DFT results

Formula & Space group & System & Method & Remark & Result \\
\hline
C1 S1 W1 (101̄3) surface & P6₃mc, no. 186 & - & r2SCAN & may be polar & surface energy γ 1.86 J/m2 \\
Co1 Fe4 Mo5 O30 Sr10 & P1̄, no. 2 & - & r2SCAN+U & - & volumetric mass density 5.64 g/cm³; signed distance to the hull of all other phases (positive above) 12 meV atom⁻¹ \\
La3 O1 & I4/mmm, no. 139 & - & r2SCAN, with faces that a learned potential relaxed and DFT didn't & - & formation energy of a 5 nm nanoparticle from MLIP-relaxed slabs (no DFT relaxation) -1.289 eV atom⁻¹ \\
Al1 F32 Ge1 Li1 Mg1 Zn12 (110) surface & P1, no. 1 & - & r2SCAN+rVV10 & - & surface energy γ 0.71 J/m2 \\
TiO(SO4) & C2/c & - & r2SCAN & - & calculated Eg 3.08 eV \\
LiBa2Mg2Al5N8 & P-1 & (100) surface, atoms: as cut & r2SCAN & - & IE (semilocal DFT) 2.11 eV; EA (semi-local DFT) -0.81 eV \\
Li3VO4 & Pnma & - & r2SCAN+U & - & incompressibility 67 GPa \\
Ni5 Pt3 & P2/m, no. 10 & - & r2SCAN & - & mean atomic volume 12.6 A^3/atom \\